DFT results

Q: What does DFT-PBEsol give for LiZrPdGa [F-43m, cubic]?
A: The B_0 is 127 GPa.